Calculated properties

With r2SCAN+rVV10, we obtain for B3 F12 K1 Na2 [No. 21] a heat of formation of -3.19 eV atom⁻¹.

With r2SCAN+rVV10, we obtain for Pb3I2Cl4 [P-3m1] a heat of formation of -1.18 eV atom⁻¹.

Calculations on lithium titanium rhenium silicide (Li₂Ti₃ReSi₃) [No. 38] with DFT-r2SCAN yield a heat of formation of -0.50 eV atom⁻¹.

With DFT-PBEsol, we obtain for rhenium boride (ReB₆) [No. 187] a heat of formation of -0.06 eV atom⁻¹.

Calculations on HgUO4 [R-3m] with r2SCAN+rVV10 yield a heat of formation of -2.30 eV atom⁻¹.

With DFT-r2SCAN, we obtain for As1 K1 S2 Sc2 [No. 164] a heat of formation of -1.88 eV atom⁻¹.

With DFT-r2SCAN, we obtain for cerium cobalt silicide (CeCoSi₂) [No. 63] a heat of formation of -0.73 eV atom⁻¹.

Calculations on AlOBr (aluminum oxide bromide) [No. 59] with DFT-r2SCAN yield a heat of formation of -2.35 eV atom⁻¹.

With DFT-r2SCAN, we obtain for lithium palladium copper hydride (LiPdCuH₂) [No. 160] a heat of formation of -0.13 eV atom⁻¹.

Calculations on B1 F1 O3 Pb2 [No. 176] with DFT-r2SCAN yield a heat of formation of -2.06 eV atom⁻¹.

Calculations on Pb₂ScSbO₆ (lead scandium antimonate) [No. 146] with DFT-HSE06 yield a heat of formation of -1.89 eV atom⁻¹.

Calculations on ScZrN [R3m] with DFT-r2SCAN yield a heat of formation of -1.37 eV atom⁻¹.